Calculated properties

## double perovskite La2MnCrO6
r2SCAN+U results
net moment: 0.00 μB per atom

## Ba2 Ce1 O6 Rh1 (space group Fm-3m, No. 225)
r²SCAN results
magnetisation: 0.078 T
spin polarisation at Fermi level: -100 %

## Ni6 Sc5 Zr1 (space group Cmmm, No. 65)
r²SCAN results
interband ε2 (0.5 eV): 20
interband ε2 (0.75 eV): 15
interband ε2 (1 eV): 17
interband ε2 (1.25 eV): 11
interband ε2 (1.5 eV): 7.7
interband ε2 (2 eV): 7.9

## Au2 Ba1 Si2 (space group I4/mmm, No. 139)
r²SCAN results
electrons per atom (filled shells, Ba 5p): 6.0
band centre from the Fermi level (filled shells, Ba 5p): -13.11 eV
electrons per atom (filled shells, Au 5d): 9.6
band centre from the Fermi level (filled shells, Au 5d): -4.97 eV
electrons per atom (filled shells, Si 3p): 3.3
band centre from the Fermi level (filled shells, Si 3p): -3.20 eV

## P1 S4 Sc1 (space group P21/c, No. 14)
r2SCAN+rVV10 shifted to the HSE06 gap results
refractive index at 589 nm (perpendicular to the bc plane): 2.42
refractive index at 589 nm (along b): 2.53
refractive index at 589 nm (along c): 2.67

## Hf1 Mn1 Na2 S4 (space group P2/m, No. 10)
r²SCAN results
volume: 19.9 Å³ per atom

## NiPd3 (space group Pmm2)
r²SCAN results
field gradient Vzz (Ni): 0.16 ×10²¹ V/m²
field gradient's asymmetry (Ni): 0.88
quadrupole coupling size (Ni): 0.613 MHz
highest NQR line (Ni): 0.343 MHz

## CaNiRhGe2 (space group I-4m2)
r²SCAN results
width of hyperbolic range: 0.00 eV
mean interband ε2 from 800 to 2500 nm: 29

## C10H9NO3 (space group P-1)
r2SCAN+rVV10 shifted to the HSE06 gap results
refractive index at 589 nm (at 30° from c): 1.55
refractive index at 589 nm (at 25° from b): 1.87
refractive index at 589 nm (at 27° from a): 1.91

## Ag2 Ba1 Cl6 (space group Immm, No. 71)
r2SCAN+rVV10 results
mean Bader basin volume (Ag): 16.5 Å³
mean Bader basin volume (Ba): 25.9 Å³
mean Bader basin volume (Cl): 28.2 Å³

## Au9 La1 Zn3 (space group C2/m, No. 12)
r²SCAN results
unscreened plasma energy of free electrons: 4.90 eV
least unscreened plasma energy over polarisations: 4.61 eV
plasmonic quality −ε1/ε2 at 633 nm: 0.93
sunlight absorbed by an opaque piece: 29 %
daylight through a 10 nm film: 30 %
width of hyperbolic range: 0.00 eV

## Y4NiZn (space group F-43m)
r²SCAN results
permittivity at 633 nm (ε1): 0.81
permittivity at 633 nm (ε2): 22